Computed values

InCsS2 (C2/c) | a photodiode's simulation (drift-diffusion, with HSE06's gap and AMSET on r2SCAN's bands) | bandwidth-efficiency product 0.00 GHz | quantum efficiency at 580 nm 0.00 %
calciotantite (Ta4CaO11), (11-22) slab | r2SCAN+rVV10 | surface energy 1.5 J/m2
InSbTe3 (R3m) | r2SCAN+rVV10 | density 6.40 g/cm³ | energy above competing phases 15 meV/atom | cohesive energy 2.85 eV/atom
ordered BeGeSb1.5P0.5 (C2) | r2SCAN+rVV10 | density 5.06 g/cm³ | energy above competing phases 60 meV/atom | cohesive energy 3.52 eV/atom
Ga2BAs3O12 (P63/m) | r2SCANh | static permittivity 7
SnGaAu (P4/nmm) | r2SCAN, from the Fermi surface | mean plasma frequency 6.40 eV
Li2Se2 (10-10) surface (P63/mmc) | r²SCAN | ionization energy 4.4 eV
AlCa3As3 (Pnma) | r²SCAN | lattice thermal conductivity in its best direction at 300 K by the Boltzmann equation in r2SCAN 3.68 W/(m K)
AlZnSbTe (R3m), gap: HSE06, wavelength: 589, thickness: 500 | an independent-particle absorption spectrum with spin-orbit coupling (r2SCAN, with HSE06's shift) | calculated height of the onset of absorption above the band gap with spin-orbit coupling 0.44 eV | refractive index at 589 nm with spin-orbit coupling 3.31 | birefringence at 589 nm with spin-orbit coupling 0.057
Tl2Pd (I4/mcm) | the bands' velocities (r2SCAN, with PBEsol's spin-orbit correction) | plasma energy in r2SCAN, with any correction for spin-orbit coupling 4.65 eV
DyIr6B4 (P6/mmm) | r2SCAN, at 300 K with vibrations | volume at 300 K with vibrations by r2SCAN 14.13 Å³ per atom
Ta3B2 (P4/mbm) | r2SCAN, intrinsic part, bands filled at 300 K | spin Hall conductivity in r2SCAN with the spin along its own flow 68 ħ/e S/cm | spin Hall conductivity in r2SCAN -637 ħ/e S/cm
MnAsO4·H2O (C2/c) | r2SCAN+U | density 3.66 g/cm³ | energy above competing phases -27 meV/atom
Zn2SrO3 (Cmc21) | r²SCAN | mean linear thermal expansion at 300 K in the full quasi-harmonic approximation by r2SCAN 5.2 10⁻⁶/K | share of the positive part of the expansion at 300 K that modes with a negative Grüneisen parameter cancel, by r2SCAN 20 % | lowest thermal expansion in any direction at 300 K by r2SCAN -3.3 10⁻⁶/K | highest thermal expansion in any direction at 300 K by r2SCAN 15.6 10⁻⁶/K | thermal expansion along the least expanding axis at 300 K by r2SCAN -3.3 10⁻⁶/K
BeGeAsP (Cc) | HSE06 | calculated least direct gap 1.71 eV
DyTl2Cl5 (Pnma), window: 120 400 | r2SCAN+rVV10 (remark: with a line 79% as strong at 130 cm⁻¹) | strongest Raman line between 120 and 400 cm⁻¹ 243 cm⁻¹